Calculated properties

1. amorphous oxide with a metal composition of In:Ga:Zn = 5:1:3, nearest metal to an H on metal at interstitial H (charge -1): HSE06 ΔSCF on r2SCAN geometries (remark: not checked against measurements; a learned potential made the glass; some sites include a lasting rearrangement of the glass; most sites probably have a lower form) scatter (1σ) of the core-level In 3d binding-energy shift (over 13 sites where that is In) 0.20 eV, scatter (1σ) of the core-level Zn 2p binding-energy shift (over 11 sites where that is Zn) 0.19 eV
2. V at the [1-10] Σ19 (116) symmetric tilt grain boundary in bcc Mo, 1 solute atom per 0.61 nm²: RPBE (remark: only its sign in r2SCAN was checked against measurements) Rice-Wang change in the work of separation per solute atom (negative if embrittling) (solute left where the cleavage finds it) 0.48 eV
3. gallium zinc oxide (amorphous, 1 Ga per 5 Zn), Zn atom (bonded to 4 O; 2.92 Å from the defect) at an O vacancy holding one H (charge +1; as H on metal; the missing O was bonded to 5 Zn; nearest metals Zn at 2.1 Å, Zn at 2.1 Å, Zn at 2.4 Å, Zn at 2.4 Å and Zn at 2.8 Å): DFT-r2SCAN (remark: not checked against measurements; a learned potential made the glass; without the cell's charged background, about 0.2 eV higher per unit of positive charge; with the core hole its sign may differ) initial-state Zn 1s binding-energy shift (relative to its element's mean in the defect-free film) -0.40 eV, initial-state Zn 1s binding-energy shift (relative to the same atom without the defect) 0.07 eV
4. single osmium adatom on bare TiN(111) ending in Ti: rev-vdW-DF2 (remark: the same calculation in r2SCAN+rVV10 missed its lab check on metal adatoms; the program warned about an electronic state) adsorption energy from the free atom (negative if bound) -8.090 eV
5. Ti_i in amorphous SiO2, EF at midgap: HSE06 on r2SCAN geometries (remark: not checked against measurements; a learned potential made the glass) most stable charge state 1 e
6. elemental silicon-I, Fe interstitial neighboring a substitutional Au atom, charge +1, spin 1, about Cs symmetry, nucleus: Fe with 9 Si at 2.42 to 2.86 Å and 1 Au at 2.59 Å, part of the defect and with the most spin: DFT-HSE06 (remark: transition-metal guests' couplings missed their lab check; may be spin-contaminated; the orbital term is left out, and may be large) principal ⁵⁷Fe hyperfine value (smallest in size) -5.79 MHz, principal ⁵⁷Fe hyperfine value (middle in size) -14.8 MHz, principal ⁵⁷Fe hyperfine value (largest in size) -19.0 MHz, core-polarization part of the isotropic ⁵⁷Fe hyperfine coupling -47.0 MHz
7. indium gallium oxide (amorphous, 2 In per 1 Ga), O atom (neighbours Ga at 1.92 Å (which has 6 O), Ga at 1.97 Å (5 O), In at 2.06 Å (5 O); 2.52 Å from the defect) at an O vacancy (charge 0; the missing O was bonded to 2 In and 1 Ga; nearest metals Ga at 1.5 Å, In at 1.9 Å, In at 2.4 Å, In at 3.2 Å and Ga at 3.3 Å), 1 eV line broadening, absolute energy scale set by the measured peak of ZnO: r2SCAN with half a core hole (remark: such values missed their lab check; a learned potential made the glass) onset of the O K-edge absorption (where the cross-section reaches 0.25 Mb) 531.72 eV, centroid of the O K-edge absorption (over 528 to 548 eV) 539.12 eV, peak energy of the O K-edge absorption (1st of 3 peaks) 534.5 eV, peak energy of the O K-edge absorption (2nd of 3 peaks) 538.1 eV, peak energy of the O K-edge absorption (3rd of 3 peaks) 542.1 eV
8. adsorbed Al monomer on the clean (0001) surface of beta-Si3N4: transition-state theory on HSE06//r2SCAN+rVV10 with r2SCAN+rVV10's prefactor (remark: the same calculation in r2SCAN+rVV10 missed its lab check on barriers; it lies within the top layers, so is no ordinary adatom; the surface is metastable, as it has a lower form) rate per path of hopping in the easiest direction (25 °C) 6.5e-17 s⁻¹, rate per path of hopping in the easiest direction (100 °C) 4.8e-11 s⁻¹, rate per path of hopping in the easiest direction (250 °C) 0.00024 s⁻¹, rate per path of hopping in the easiest direction (400 °C) 1.2 s⁻¹